DFT results

gaseous SH(NMe2), name: (dimethylamido)hydridosulfur by ωB97X-D3(BJ) -> stockholder (Hirshfeld) charge on S 0.00 e, Hirshfeld net atomic charge of the lone H substituent at the central S 0.04 e, net charge on the dimethylamino ligand from Hirshfeld population analysis -0.04 e
formation of MoCl* and HCl* from MoCl2* and H* on Si-terminated MoSi2(10-11) (hexagonal phase) by harmonic transition-state theory on rev-vdW-DF2 (remark: this method missed its lab check on barriers; the saddle is only one stage's, and another may be higher; the path may not begin at the reactant's pose; DFT didn't follow the whole path) -> log10(k_rev/s⁻¹) at 300 °C, per site at unit coverages 11.3
pair of neutral P and As atoms in vacuum, energetically most favorable electronic state identified by scalar-relativistic r2SCAN -> energy of the HOMO with the atoms 0.5 Å apart -2.52 eV, energy of the HOMO with the atoms 0.6 Å apart -2.47 eV, energy of the HOMO with the atoms 0.7 Å apart -2.93 eV, energy of the HOMO with the atoms 0.8 Å apart -3.37 eV, energy of the HOMO with the atoms 0.9 Å apart -3.70 eV, energy of the HOMO with the atoms 1 Å apart -4.08 eV
amorphous InGaZnO4 (cooled at 3 K/ps), O atom (bonded to 3 Ga; 3.55 Å from the defect) at an O vacancy holding one H (charge -1; as H on metal; the missing O was bonded to 1 Ga and 3 Zn; nearest metals Zn at 2.0 Å, Ga at 2.0 Å, In at 2.1 Å, Zn at 2.8 Å and Ga at 2.9 Å) by LAK on r2SCAN geometries (remark: such values missed their lab check; a learned potential made the glass; metals trap two of the electrons, and in HSE06 such forms are almost never as stable as charge +1) -> ¹⁷O QCC (C_Q) 5.02 MHz
4H-SiC (space group P63mc), Cl on C's site next to a vacancy of C, in its lowest form at each charge by DFT-r2SCAN (remark: its two charges lie on unlike sites or axes; not checked against measurements) -> triple donor level (+2/+3) above E_v 0.65 eV, ∂(ε(+3/+2) − E_VBM)/∂P -8 meV/GPa, pressure coefficient of E_C − ε(+3/+2) 10 meV/GPa
ZrBi (space group Cmcm), r2SCAN structure, axes a < b < c by DFT-PBEsol -> areal ballistic conductance for transport normal to the (111) plane 0.244 ×10¹⁵ S/m²
gaseous PFCl2, name: dichlorofluorophosphine by binary-encounter-Bethe (BEB) theory on Hartree-Fock orbitals with an ωB97M-V threshold (remark: not checked against measurements) -> maximum total EI cross section 9.47 Å², peak position of the electron-impact ionization cross section 78 eV
clean W(110), reaction Ru(tmm)(CO)3 → C7H5O3Ru* + H* (by C-H scission; Ru(tmm)(CO)3 = tricarbonyl(trimethylenemethane)ruthenium) at a full inhibitor layer of butanethiol (bound by BuSH → C4H9* + S* + ½ H2; 2.7 per nm²), less one molecule per cell,, 1.48 nm² surface unit cell by r2SCAN+rVV10 (remark: other bonds change too; the inhibitors move aside, over an unknown barrier) -> interatomic distance between the reacting carbon and hydrogen atoms at the transition state 1.74 angstrom, interatomic distance between the reacting hydrogen and tungsten atoms at the transition state 1.79 angstrom, interatomic distance between the reacting carbon and tungsten atoms at the transition state 2.13 angstrom
the reaction Ir(MeCp)(chd)* + O* → Ir(MeCp)* + cyclo[CH(O)CHCH2CH2CHCH]* on Ir(111), chd: 1,3-cyclohexadiene by optB88-vdW//rev-vdW-DF2 (remark: this method puts whole depositions too far uphill) -> ΔE_rxn (species adsorbed separately) -2.48 eV
methylated amorphous SiO2 (a model of SiOCH), with 2.8 Si-CH3 and 1.4 OH per nm², reaction OH* + BuCCH → C6H9* + H2O (BuCCH = 1-hexyne), 1.45 nm² cell, gas at 10 Pa by transition-state theory on ωB97M-V//r2SCAN+rVV10 (remark: r2SCAN+rVV10 missed its lab check on sticking probabilities; one patch of a glass that a learned potential made; the slab may have a lower form; with estimated vibrations) -> base-10 logarithm of the unimolecular rate constant from the adsorbed state in s⁻¹ at 250 °C -11.9
pair of neutral Kr and Hf atoms in vacuum, lowest-lying state found, classical elastic scattering, repulsive part of the interaction, vs. relative kinetic energy by scalar-relativistic LDA (remark: not checked against measurements) -> diffusion cross section at 100 eV 5.04 Å², diffusion cross section at 300 eV 3.16 Å², diffusion cross section at 1000 eV 1.76 Å², diffusion cross section at 3000 eV 0.980 Å²
reactant-side complex (gas-phase insertion, Si2H6 + SiH2 → Si3H8), in the singlet electronic state by ωB97M-V//ωB97X-D3(BJ) (remark: not checked against measurements) -> H(298 K) − ΣH(free reactants, 298 K) -51.4 kJ/mol